interstitially incorporated Au in amorphous Si2N2O (charge state q = +1, lowest-energy site per supercell, averaged over supercells) was studied in r2SCAN (remark: a learned potential made the glass), where its Bader effective charge of Au, positive for electron loss equals 0.32 e and its N↑ − N↓ equals 0.0 μ_B.